First-principles data

| Crystal | Symmetry | Case | Functional | Remark | Result |
|---|---|---|---|---|---|
| a single Ag adatom on bare Si(100), with buckled dimers (p(2×2)) | - | - | transition-state theory on r²SCAN+rVV10 | this method missed its lab check on barriers | jump rate per path along the easiest diffusion direction at 25 °C 14000 s⁻¹; jump rate per path along the easiest diffusion direction at 100 °C 750000 s⁻¹; jump rate per path along the easiest diffusion direction at 250 °C 6.9e+07 s⁻¹; jump rate per path along the easiest diffusion direction at 400 °C 8.5e+08 s⁻¹ |
| reaction Ni(CH2CHCH2)2* → Ni(CH2CHCH2)(CH2CCH2)* + H* on Ni-terminated δ-Ni2Si(100) (axes b < a < c) precovered with 4.8 I per nm² | - | supercell area of 1.05 nm² | r²SCAN+rVV10//rev-vdW-DF2 | the same calculation in rev-vdW-DF2 missed its lab check on clean surfaces' barriers; the barrier may be too high, as the path starts above the reactants' lowest state; the layer rearranges into a higher form than its reference, and a lower one may exist | Ea,app (from the gas-phase reactant) 0.27 eV |
| β-gallium oxide | C2/m | In–Mg complex (InGa–MgGa), Ga site (6 × O, 1.94–2.07 Å), q = -1 | r2SCAN | such values missed their lab check, which had only other elements | ΔEB(Ga 2p) relative to the perfect crystal (initial state, mean of 2 atoms 2.7 Å from the defect centre) -0.50 eV; initial-state Ga 2p BE shift vs. pristine bulk (one atom, 4.0 Å from defect center) -0.50 eV; initial-state Ga 2p BE shift vs. pristine bulk (one atom, 4.1 Å from defect center) -0.32 eV |
| amorphous Ga-Zn mixed oxide with a molar Ga-to-Zn ratio of 5:1 | - | O atom (neighbours Ga at 1.82 Å (which has 4 O), Ga at 1.84 Å (4 O), Zn at 2.00 Å (3 O)), defect-free, melt-quenched sample 6, broadened by 1 eV, energy scale aligned to the experimental peak of ZnO | r²SCAN with a full core hole | such values missed their lab check; a learned potential made the glass | rising-edge energy at 0.25 Mb in the O K-edge absorption spectrum 532.93 eV; O K-edge absorption centroid position in the 528–548 eV window 538.58 eV; E_peak (O K-edge XAS, peak 1 of 4) 534.5 eV; energy position of oxygen K-edge XANES peak 2 of 4 538.1 eV; hν at O K-edge XAS peak 3 of 4 542.2 eV; E_peak (O K-edge XAS, peak 4 of 4) 545.3 eV |
| the reaction Rh(CH2CHCHCH2)* + O* → Rh(CH2CHCHCH)* + OH* on Rh(100) | - | - | rev-vdW-DF2 | this method missed its lab check | activation energy relative to the separately adsorbed reactants 1.24 eV |
| Ce-alloyed BaTiO3 perovskite with 1 Ce on the Ti sublattice per 8 formula units | - | R3m, stress-free | HSE06 on r²SCAN+rVV10 geometries | not checked against measurements | computed energy band gap 4.1 eV |
| bcc W Σ3 (112)[1-10] symmetric tilt grain boundary containing Mo solute | - | 0.74 nm² per solute atom | r2SCAN | only its sign was checked against measurements | solute-induced change in the work of separation per solute atom in the Rice-Wang model, lowest-energy site on either fracture surface (negative = embrittling) -0.30 eV; change in ideal work of separation per area, solute in its most stable free-surface site on either side -0.07 J/m² |
| pair of neutral Re and Ir atoms in vacuum | - | collision: head-on, energy: CM frame, electronic state: lowest found | scalar-relativistic MP2 | not checked against measurements; lacks spin-orbit coupling, which matters here; less sure, as one determinant describes the pair poorly | turning-point distance for a collision energy of 100 eV 1.213 Å |
| amorphous indium gallium zinc oxide with an atomic ratio of In:Ga:Zn = 2:3:1 | - | In atom (bonded to 5 O; 3.22 Å from the defect) at interstitial H (charge +1; as a hydroxyl; nearest metals Ga at 2.3 Å, Ga at 2.6 Å, In at 2.6 Å, In at 3.0 Å and Ga at 3.0 Å) | LAK on r²SCAN geometries | such values missed their lab check, which had only other elements; a learned potential made the glass | ¹¹⁵In C_Q 165 MHz |
| corundum (alumina) | - | F–Y complex (FO–YAl), charge 0, spin 1/2, about C1 symmetry, nucleus: F with 2 Al at 1.72 to 1.86 Å and 1 Y at 2.12 Å, part of the defect, 2.12 Å from the atom with the most spin | HSE06 | this charge is never the stable one | integrated spin magnetization in the atom's Voronoi volume 0.114 electrons; s contribution to the site's PAW-sphere spin magnetisation 0.005 electrons; Np↑ − Np↓ in the atom's PAW sphere 0.029 electrons |
| Ti(CH3CH(CH3)O)4 adsorbed on Si-terminated C54-TiSi2(111) precovered with 2.8 CH3CH(CH3)O per nm² | - | 1.82 nm² cell | rev-vdW-DF2 | the surface itself rearranges; the search may have missed a lower arrangement of the layer | q_ads (Bader) -0.09 e; Δφ on adsorption 0.24 eV; wavenumber of the stiffest harmonic adsorbate mode 3028 cm⁻¹ |
| H interstitial in amorphous In-Sn-O (In:Sn = 5:1) | - | sample #4 (155 atoms), Fermi level at the CBM, relative to ½H2 | DD-PBE0 | a learned potential made the glass; not checked against measurements; includes a lasting rearrangement of the glass | formation energy E_f at the most favorable site for OH with two neighboring trapped electrons at charge -1 -0.36 eV |
| the aqueous conversion of [Mn(C6H5O7)(H2O)3] (octahedral, quintet, ligand bound by 1 alcohol O and 2 carboxyl O, protonated at carboxyl O) to [Mn(C6H6O7)(OH)(H2O)2] (octahedral, quintet, ligand bound by 1 alcohol OH and 2 carboxyl O, protonated at carboxyl O and coordinated alcohol O) | - | balanced by liquid water; ligand, in any protonation state: citrate | PBE0-D3(BJ)/SMD//B3LYP-D4 with no outer waters | not checked against measurements | standard free energy change ΔG° at 25 °C 2.6 kJ mol⁻¹ |
| HfF4(100) with one added HfF4 unit | - | reaction Hf(HCOO)2* + 2 F* → HfF2(HCOO)2(g) at the added Hf atom (originally bonded to 6 F), 1.52 nm² cell | HSE06-D3(BJ)//r²SCAN+rVV10 | not checked against measurements | etch product desorption energy 3.04 eV |
| Zr at the Rh(111)/TiN(111) coincidence interface with N-terminated TiN | - | one solute per 1.00 nm² of interface, lattice-matched at 16:13 surface cells with a 13.9° twist, mismatch strain of -0.4% and -0.4% taken up by TiN | PBEsol | the same calculation in r2SCAN missed its lab check; an idealized interface, with no sites tried inside the TiN | change in Griffith work of interfacial separation per solute atom (Rice-Wang, negative if embrittling), solute on the TiN fracture surface -0.64 eV |
| clean (111) surface of iridium | - | Cl atom (in Cl4Ta; bonded to Ta) of the adsorbed product of the step TaCl5 → TaCl4* + Cl*, surface coverage 0.98 nm⁻² | RPBE ΔSCF on r²SCAN+rVV10 geometries | not checked against measurements; the product may have lower forms | ΔEB(Cl 2p3/2) + Φ(adsorbate-free surface), relative to the average over 5 Cl bonded to Ta in gaseous TaCl5 -1.99 eV |